| Crystal | Space group | System | Theory | Remark | ²⁹Si a<sub>iso</sub> [MHz] | ²⁹Si dipolar hyperfine coupling T (A∥ = a<sub>iso</sub> + 2T) [MHz] |
|---|---|---|---|---|---|---|
| Si (elemental silicon) | - | Pt<sub>Si</sub>-F<sub>i</sub> pair, charge 0, spin 1/2, about Cs symmetry, nucleus: Si with 4 Si at 2.34 to 2.37 Å, 4.02 Å from the atom with the most spin, mean of 2 alike | DD-PBE0 on HSE06 geometries | sensitive to the k-mesh; the isotropic part lacks core polarization | -14.7 | -3.13 |
| beta-Si3N4 | P63/m | Y on Si's site, charge -2, spin 1/2, about Cs symmetry, nucleus: Si with 4 N at 1.70 to 1.74 Å, 5.29 Å from the atom with the most spin, mean of 2 alike | PBEsol on HSE06 geometries | this charge is never the stable one; the isotropic part lacks core polarization | -7.78 | -0.80 |
| α-quartz SiO2 | P3221 | C on Si's site next to interstitial O, charge +1, spin 1/2, about C1 symmetry, nucleus: Si with 4 O at 1.61 Å, 3.2 Å from the atom with the most spin | r2SCAN on HSE06 geometries | the isotropic part lacks core polarization | 0.57 | -0.34 |
| 4H-SiC | P63mc | vacancy of Si next to interstitial O, 4H polytype, charge +1, spin 1/2, on the hexagonal site of Si, about Cs symmetry, nucleus: Si with 4 C at 1.88 to 1.89 Å, 4.59 Å from the atom with the most spin | PBEsol on HSE06 geometries | a lower, rearranged state exists; the isotropic part lacks core polarization | -5.74 | -1.38 |
| zinc-blende SiGe | F-43m | B on Ge's site next to a vacancy of Si, an ordered alloy, charge 0, spin 1/2, about Cs symmetry, nucleus: Si with 4 Ge at 2.40 to 2.41 Å, 2.4 Å from the atom with the most spin, mean of 2 alike | PBEsol on HSE06 geometries | the isotropic part lacks core polarization | -8.25 | -3.58 |